Cu2 In3 [P-3m1] was studied in PBEsol (remark: without LO-TO splitting), where its top optical phonon equals 167 cm-1. Cr1 Ti2 [Cmcm] (+2.4% strain along the [010] axis, no transverse cell relaxation) was studied in PET-MAD-S 1.6 (machine-learned potential) (remark: without LO-TO splitting), where its top optical phonon equals 264 cm-1. Al1 F6 Li1 Rb2 [Fm-3m] was studied in PBEsol (remark: without LO-TO splitting), where its top optical phonon equals 533 cm-1. Within MACE-MPA-0 (machine-learned potential), Bi1 K2 Li4 Sb1 [Pmm2] (-2.25% strain along the [001] axis, no transverse cell relaxation) (remark: without LO-TO splitting) is found to have a top optical phonon of 376 cm-1.